DFT results

When He migration by the interstitial mechanism in Pd (space group Fm-3m) (at the highest saddle for diffusion in three dimensions, He next to 4 Pd) is calculated with r2SCAN (remark: run without spin, though r2SCAN would give the crystal moments), the minimum He-Pd distance is 1.92 angstrom, the d(He–nearest ideal Pd site) is 1.65 angstrom and the jump length λ of the helium atom is 1.79 angstrom. When the reaction Ni(CH2CHCH2)Cp(g) + 8 H2O2(g) → Ni(s) + 8 CO2(g) + 13 H2(g) is calculated with ωB97M(2) with measured sublimation enthalpies (remark: the same calculation in ωB97M-V missed its lab check), the ΔH(298 K) of reaction is -22.67 eV. When InSb (F-43m) with Si replacing 3.12% of the Sb atoms (4.5×10²⁰ cm⁻³) (neutral dopants in a periodic supercell, lattice constants fixed at the undoped r2SCAN+rVV10 values, without SOC) is calculated with r2SCAN (remark: not checked against measurements), the band velocity at the Fermi surface normalized to the undoped band's (corrected for the dopant array's band folding) is 0.99, the Bloch spectral weight of the unfolded band at the Fermi level E_F is 99 %, the Si-derived fraction of the band at the Fermi level E_F is 1.6 % and the Fermi-surface band character from the original atom on the dopant site, before substitution is 2.5 %. We ran r2SCAN on HSE06 geometries on Al on Sn's site next to Nb on Sn's site in rutile SnO2 (space group P42/mnm) (charge +1, spin 1/2, about Cs symmetry, nucleus: Sn with 6 O at 2.07 to 2.08 Å, 4.61 Å from the atom with the most spin) and found that its Voronoi atomic spin population ρ is -0.001 electrons. When TaNI3_ad + H_ad → TaNI2_ad + HI_ad on TaN(10-11) (ε phase, N-terminated) is calculated with harmonic transition-state theory on rev-vdW-DF2 (remark: this method missed its lab check on barriers; the barrier may be too low, as DFT didn't follow the whole path; the saddle is mainly another motion than the bond's breaking), the log10 of the forward rate constant in site⁻¹ s⁻¹ at 200 °C and unit coverages is -14.8, the log10 of the forward rate constant in site⁻¹ s⁻¹ at 300 °C and unit coverages is -9.8 and the log10 of the forward rate constant in site⁻¹ s⁻¹ at 400 °C and unit coverages is -6.2. When gaseous AlCl2(iPr-amd) (name: dichloro(N,N'-diisopropylacetamidinato)aluminium) is calculated with PBE0-D3(BJ)//ωB97X-D3(BJ) (remark: not checked against measurements), the vertical ionization energy is 8.20 eV and the adiabatic ionization potential is 7.90 eV. When the complex formed by a lithium substitutional on gallium and a magnesium substitutional on gallium in GaN (gallium nitride) (total magnetization (μB): 2 for q = +1, 1 for q = 0) is calculated with HSE06 (remark: the same atoms are lower as another defect; from an extrapolated curve; such values missed their lab check), the ΔE_rel at q = +1, initial geometry q = 0 is 0.90 eV and the S_HR in charge state +1, from the geometry of charge state 0 is 22. We ran r2SCAN on the Mn_Cu–Cl_Cu defect pair in Cu (copper) (space group Fm-3m, cubic) (periodic simulation cell of 108 sites) and found that its Mn–Cl separation in the most stable configuration found is 2.45 angstrom. We ran rev-vdW-DF2 on the reaction Ir(EtCp)(cod)* → Ir(cyclo[CCH2CH2CHCHCH2CH2CH])(EtCp)* + H* on Ir(211) precovered with 7.7 O per nm² (1.82 nm² cell, cod: 1,5-cyclooctadiene) (remark: this method missed its lab check on clean surfaces' barriers; the barrier may be too high, as the path starts above the reactants' lowest state) and found that its activation energy (E_a) relative to the adsorbed reactant state is 2.09 eV. We ran PBE0-D3(BJ) on r2SCAN+rVV10 geometries on the reaction Si-C + H2S → Si-SH + H-C of one molecule with one Si-C bond in hydrogenated amorphous silicon carbide (SiC:H) with 42% H (modelled as Si40C44H60) (at one 1.9 Å bond picked as typical, with the attacked Si bonded to 4 C, and the leaving C to 2 H and 2 Si at angles of 106°, 108° and 109° to the bond) (remark: not checked against measurements; the glass is a bond-switching model) and found that its pre-reaction complex (PRC) formation energy from the free gas molecule and the empty glass host is 0.27 eV. We ran HSE06 ΔSCF on an N atom (bonded to 4 Ga at 1.95 to 1.97 Å; 3.2 Å from the defect's centre; 3.4 Å into the GaN from the interface) at an N vacancy (charge +1; 4.4 Å into the GaN from the interface) in a stack of SiO2-on-GaN heterostructure with (1-100) substrate orientation (remark: atoms' shifts narrowly missed their lab check; one small model of the interface) and found that its N 1s XPS chemical shift relative to the average binding energy inside defect-free GaN is 0.55 eV. When a Zn atom (bonded to 3 O and 1 H; to 4 O without the defect; 1.75 Å from the defect) at two interstitial H from a split H2 (charge 0; as one H on metal and a hydroxyl; the metals nearest to either H are Zn at 1.6 Å, Zn at 1.7 Å, In at 2.6 Å, Zn at 2.6 Å and In at 2.6 Å) in In-Zn-O in the amorphous phase (In:Zn at. ratio 2:1) is calculated with r2SCAN (remark: not checked against measurements; a learned potential made the glass; with the core hole its sign may differ), the initial-state chemical shift of the Zn 1s binding energy from its mean in the defect-free film is -0.01 eV and the initial-state Zn 1s core-level shift (CLS) from the same atom's binding energy in the pristine structure is -0.02 eV.